Computed values

compound & symmetry & theory & excess of the least direct gap over the band gap by DD-r2SCANH [eV] \\
\hline
orthorhombic tritantalum pentanitride & - & DD-r2SCANH with spin-orbit coupling & 0.21 \\
cubic Na3LaO3 & Pm-3m, No. 221 & DD-r2SCANH with spin-orbit coupling & 0.00 \\
Zr3WN6 & Ia-3 & DD-r2SCANH with spin-orbit coupling & 0.00 \\
trigonal Ba3SrNb2O9 & P-3m1, No. 164 & DD-r2SCANH with spin-orbit coupling & 0.06 \\
tetragonal AgHg2AlS4 & I-42m, No. 121 & DD-r2SCANH with spin-orbit coupling & 0.03 \\
magnetoplumbite-type CA6 & - & DD-r2SCANH & 0.00 \\
monoclinic barium pentatitanate & P21/c, No. 14 & DD-r2SCANH with spin-orbit coupling & 0.00 \\
orthorhombic La2TiO5 & - & DD-r2SCANH with spin-orbit coupling & 0.14 \\
tetragonal Ga4GeSb2Se & I-4, No. 82 & DD-r2SCANH with spin-orbit coupling & 0.00 \\
X2-scandium monosilicate & - & DD-r2SCANH & 0.00 \\
trigonal AuScSeS & P3m1, No. 156 & DD-r2SCANH with spin-orbit coupling & 0.13 \\
cubic boron monoarsenide & F-43m, No. 216 & DD-r2SCANH with spin-orbit coupling & 2.00 \\
tetragonal MgCd2ZnTe4 & I-4, No. 82 & DD-r2SCANH with spin-orbit coupling & 0.00 \\
hexagonal calcium sulphate & P6222, No. 180 & DD-r2SCANH & 0.00 \\
tetragonal Sr2Ca2Sb2O & I4/mmm, No. 139 & DD-r2SCANH with spin-orbit coupling & 0.10 \\
Ba3Lu2MoO9 & P-3m1 & DD-r2SCANH with spin-orbit coupling & 0.00 \\
trigonal barium zinc niobium oxide & P-3m1, No. 164 & DD-r2SCANH with spin-orbit coupling & 0.23 \\
cubic K2Pb2O3 & I213, No. 199 & DD-r2SCANH with spin-orbit coupling & 0.02 \\
Cd2Sn2AsP3 & C2 & DD-r2SCANH with spin-orbit coupling & 0.00 \\
tetragonal Cu2MgSiTe4 & I-42m, No. 121 & DD-r2SCANH with spin-orbit coupling & 0.08 \\
Cd(H2PO2)2 & C2/c & DD-r2SCANH with spin-orbit coupling & 0.08 \\
orthorhombic K2PdO2 & Immm, No. 71 & DD-r2SCANH with spin-orbit coupling & 0.21 \\
orthorhombic Mg2HgS3 & Fdd2, No. 43 & DD-r2SCANH with spin-orbit coupling & 0.00 \\
monoclinic NbO(AsO4) & Cc, No. 9 & DD-r2SCANH with spin-orbit coupling & 0.04 \\